Formula  Symmetry  Method  Linear-response magnon bandwidth W [meV]  θCW (linear response) [K]  Spin-wave speed c from linear-response exchange parameters [km/s]
CoCuLaSrO5  Pmm2, No. 25  r2SCAN linear response  582  -697  73.9